Calculated properties

KRh(SO4)2 in C2/m; r²SCAN; zz component of the K electric-field-gradient tensor in its principal axis system: -2.32 ×10²¹ V/m²; EFG asymmetry parameter η at the K site: 0.23; absolute value of the nuclear quadrupole coupling constant of potassium: 3.39 MHz; highest K NQR frequency: 1.71 MHz; zz component of the Rh electric-field-gradient tensor in its principal axis system: 1.80 ×10²¹ V/m²; EFG asymmetry parameter η at the Rh site: 0.41
Ca2NiPdZn in Imm2; r²SCAN; zz component of the Zn electric-field-gradient tensor in its principal axis system: 6.82 ×10²¹ V/m²; EFG asymmetry parameter η at the Zn site: 0.75; absolute value of the nuclear quadrupole coupling constant of zinc: 20.1 MHz; highest Zn NQR frequency: 5.55 MHz